Simulation summary

When Sc3O4 (I-43m) is calculated with r2SCAN, the bulk modulus B is 111 GPa.

We ran r2SCAN on N4 Ti1 Zr3 (P-3m1, No. 164) and found that its bulk modulus B is 265 GPa.

When Al4 Sc3 Se1 (P4/mmm, No. 123) is calculated with r2SCAN, the bulk modulus B is 84 GPa.

We ran r2SCAN on Al1 As1 Si1 (Pmn21, No. 31) and found that its bulk modulus B is 81 GPa.

We ran r2SCAN on Hf2PbC (R-3m) and found that its bulk modulus B is 130 GPa.

We ran r2SCAN on NaCr3Te3 (P63/m) and found that its bulk modulus B is 24 GPa.

When Ga1 Ge1 La1 O5 (Pbam, No. 55) is calculated with r2SCAN, the bulk modulus B is 178 GPa.

We ran PBEsol on Co4 Li3 Si8 (Pm-3m, No. 221) and found that its bulk modulus B is 153 GPa.